First-principles data

Te20Zr19 (R3m); DFT (r2SCAN); volume per atom: 24.8 Å3/atom
lead metagermanate (R-3); DFT (r2SCAN); shear modulus G: 23 GPa; elastic modulus: 57 GPa
BaBi4CsNb22 (P4mm); r²SCAN+rVV10; volume per atom: 23.9 Å3/atom
(0001)-oriented CrGaO3 surface (R32); r²SCAN+U; γ_surf: 1.51 J m⁻²
(211)-oriented AlCuP4Si2 surface (I-4); r²SCAN+rVV10; γ_surf: 1.29 J m⁻²
CsRb2 (Fd-3m); DFT (r2SCAN); bulk modulus B: 2 GPa
AgBHg2S4 (Pmn21); r²SCAN+rVV10; shear modulus G: 20 GPa; elastic modulus: 56 GPa
chalcopyrite silver selenogallate; DFT (r2SCAN); shear modulus G: 17 GPa; elastic modulus: 47 GPa
silicon(II) chloride (Pnma); DD-r²SCANH; calculated energy band gap: 3.96 eV
Mg3TeO6 (C2/c); DFT (r2SCAN); E_f: -2.31 eV atom⁻¹
Be3Cu2Ni4Si3 (I4/mmm); DFT (r2SCAN); E_f: -0.35 eV atom⁻¹
PrAcAl2O6 (R32), ion: H, by: interstitial, directions: 3; a search for hops corrected in HSE06 (with a learned potential, which alone relaxed some or all structures) (remark: here with no correction for the supercell's size); 3D migration barrier of interstitial H (HSE06): 0.27 eV
(210)-oriented AsTe surface (Fm-3m); r²SCAN+rVV10; WF: 4.44 eV
AuF30LiSi4Zn4 (P-1); DFT (r2SCAN); volume per atom: 11.2 Å3/atom
AlNd3O7Zn (P63); DFT (r2SCAN); shear modulus G: 59 GPa; elastic modulus: 155 GPa
(100)-oriented spinel magnesium chromite surface; PET-MAD; E_ads(CO2, molecular) (MLIP energies and geometries): -0.51 eV